DFT results

crystal, space group, method, result
GeMn₂, "P6₃/mmc, hexagonal", r2SCAN, square root of the c-axis mean-square displacement (MSD) of Mn at 298 K 0.095 Å; Mn RMS displacement ⊥ c at 298 K 0.092 Å; square root of the c-axis mean-square displacement (MSD) of Ge at 298 K 0.095 Å; Ge RMS displacement ⊥ c at 298 K 0.086 Å
MnCrAsO6, P42nm, r2SCAN+U, square root of the c-axis mean-square displacement (MSD) of O at 298 K 0.056 Å; O RMS displacement ⊥ c at 298 K 0.068 Å
CsH₂NO₃S, "P2₁/c, monoclinic", r2SCAN, rms displacement u_rms of Cs along [100] at T = 298 K 0.150 Å; √⟨u_b²⟩ of Cs at 298 K 0.149 Å; square root of the c-axis mean-square displacement (MSD) of Cs at 298 K 0.173 Å; rms displacement u_rms of N along [100] at T = 298 K 0.166 Å; √⟨u_b²⟩ of N at 298 K 0.161 Å; square root of the c-axis mean-square displacement (MSD) of N at 298 K 0.146 Å
KLaNaO₅Ta, "P4/nmm, tetragonal", r2SCAN, square root of the c-axis mean-square displacement (MSD) of K at 298 K 0.207 Å; K RMS displacement ⊥ c at 298 K 0.133 Å; square root of the c-axis mean-square displacement (MSD) of Na at 298 K 0.093 Å; Na RMS displacement ⊥ c at 298 K 0.098 Å; square root of the c-axis mean-square displacement (MSD) of La at 298 K 0.085 Å; La RMS displacement ⊥ c at 298 K 0.069 Å
Li2MnF6, P-3m1, r2SCAN+U, square root of the c-axis mean-square displacement (MSD) of Li at 298 K 0.163 Å; Li RMS displacement ⊥ c at 298 K 0.123 Å; square root of the c-axis mean-square displacement (MSD) of Mn at 298 K 0.079 Å; Mn RMS displacement ⊥ c at 298 K 0.075 Å; square root of the c-axis mean-square displacement (MSD) of F at 298 K 0.103 Å; F RMS displacement ⊥ c at 298 K 0.101 Å
Ti4GeN3, P63/mmc, r2SCAN, square root of the c-axis mean-square displacement (MSD) of Ti at 298 K 0.057 Å; Ti RMS displacement ⊥ c at 298 K 0.057 Å; square root of the c-axis mean-square displacement (MSD) of Ge at 298 K 0.054 Å; Ge RMS displacement ⊥ c at 298 K 0.091 Å; square root of the c-axis mean-square displacement (MSD) of N at 298 K 0.060 Å; N RMS displacement ⊥ c at 298 K 0.058 Å
Ge₅N₂Sr₆, "Pmmn, orthorhombic", r2SCAN, rms displacement u_rms of N along [100] at T = 298 K 0.108 Å; √⟨u_b²⟩ of N at 298 K 0.091 Å; square root of the c-axis mean-square displacement (MSD) of N at 298 K 0.107 Å
NiO₇P₂Zn, "P1̄, triclinic", r2SCAN+U, rms displacement u_rms of Zn along [100] at T = 298 K 0.084 Å; √⟨u_b²⟩ of Zn at 298 K 0.084 Å; square root of the c-axis mean-square displacement (MSD) of Zn at 298 K 0.094 Å; rms displacement u_rms of Ni along [100] at T = 298 K 0.064 Å; √⟨u_b²⟩ of Ni at 298 K 0.069 Å; square root of the c-axis mean-square displacement (MSD) of Ni at 298 K 0.085 Å